Simulation summary

| Compound | Symmetry | Method | Result |
|---|---|---|---|
| MgNiRhSn | F-43m | r²SCAN | nearest-neighbour bond length d(Mg–Ni) 2.69 angstrom; nearest-neighbour bond length d(Mg–Rh) 2.69 angstrom; nearest-neighbour bond length d(Ni–Sn) 2.69 angstrom |
| Mg2FeRuP2 | Ibam | r²SCAN | nearest-neighbour bond length d(Fe–P) 2.29 angstrom; nearest-neighbour bond length d(Ru–P) 2.37 angstrom; nearest-neighbour bond length d(Mg–P) 2.61 angstrom |
| HgFeBr4 | P-42c | r2SCAN+U+rVV10 | nearest-neighbour bond length d(Fe–Br) 2.46 angstrom; nearest-neighbour bond length d(Hg–Br) 2.64 angstrom |
| Ba12Zn5In | Immm | r²SCAN | minimum Zn–Zn interatomic distance 2.50 angstrom; nearest-neighbour bond length d(Ba–Zn) 3.46 angstrom; nearest-neighbour bond length d(Ba–In) 3.71 angstrom |
| Li3US4 | P2/c | r²SCAN | nearest-neighbour bond length d(U–S) 2.53 angstrom; nearest-neighbour bond length d(Li–S) 2.58 angstrom |
| K4HI2Cl | P2/m | r2SCAN+rVV10 | nearest-neighbour bond length d(K–H) 3.05 angstrom; nearest-neighbour bond length d(K–Cl) 3.14 angstrom; nearest-neighbour bond length d(K–I) 3.41 angstrom |
| Nb4CuP | P4/mcc | r²SCAN | minimum Cu–Cu interatomic distance 2.54 angstrom; minimum P–P interatomic distance 2.54 angstrom; nearest-neighbour bond length d(Nb–P) 2.59 angstrom |
| Cu5Zn4Ga | P4/mmm | r²SCAN | nearest-neighbour bond length d(Cu–Zn) 2.52 angstrom; nearest-neighbour bond length d(Cu–Ga) 2.56 angstrom |
| La2YNi | Pnma | r²SCAN | nearest-neighbour bond length d(Y–Ni) 2.81 angstrom; nearest-neighbour bond length d(La–Ni) 2.85 angstrom |
| LiBiP2O7 | P21 | r²SCAN | nearest-neighbour bond length d(P–O) 1.51 angstrom; nearest-neighbour bond length d(Li–O) 1.91 angstrom; nearest-neighbour bond length d(Bi–O) 2.25 angstrom |
| Mg3HfPt2 | Pmc21 | r²SCAN | nearest-neighbour bond length d(Mg–Pt) 2.61 angstrom; nearest-neighbour bond length d(Hf–Pt) 2.69 angstrom |
| MgMn2(BO3)2 | R-3 | r2SCAN+U | nearest-neighbour bond length d(B–O) 1.38 angstrom; nearest-neighbour bond length d(Mg–O) 2.09 angstrom; nearest-neighbour bond length d(Mn–O) 2.10 angstrom |